[r²SCAN] Rh₂MgNa₂O₆ (C2/m): cell volume per atom = 11.5 A^3/atom
[r²SCAN] Sc2Co2Ga3 (C2/m): cell volume per atom = 15.4 A^3/atom
[r²SCAN] PbCuY (P6₃mc): cell volume per atom = 22.4 A^3/atom
[r²SCAN] V₂BaCs₂O₇ (R-3m): cell volume per atom = 23.7 A^3/atom
[r²SCAN] TiTaMn2 (Fm-3m): cell volume per atom = 13.6 A^3/atom
[r²SCAN] CoLaC₂ (Amm2): cell volume per atom = 13.6 A^3/atom
[r²SCAN] Mn3Co (P-1): cell volume per atom = 13.0 A^3/atom
[r²SCAN] Pd4CuTe (Cmcm): cell volume per atom = 15.6 A^3/atom
[r²SCAN] PdCo₂NiTe₆ (R3): cell volume per atom = 22.1 A^3/atom
[r²SCAN+rVV10] In₂Ba₃Se₆ (C2/c): cell volume per atom = 31.7 A^3/atom
[r²SCAN] RbTl2Al3F12 (R-3m): cell volume per atom = 14.6 A^3/atom
[r²SCAN+rVV10] RhAc₂Cl (R-3m): cell volume per atom = 31.2 A^3/atom